HSE06 gives a stack of monoclinic HfO2(010) between W(110) electrodes (remark: one small model of the interface) a number of Bader electrons gained by the electrode per interface area of -1.69 per nm².
HSE06 predicts that a stack of monoclinic HfO2(010) between TiN(001) electrodes with 7.5 more O per nm² (remark: one small model of the interface) has a number of Bader electrons gained by the electrode per interface area of -8.56 per nm².
r²SCAN gives a stack of amorphous ZrO2 between TiN(001) electrodes with 5.2 more O per nm² (remark: one small model of the interface) a number of Bader electrons gained by the electrode per interface area of -5.47 per nm².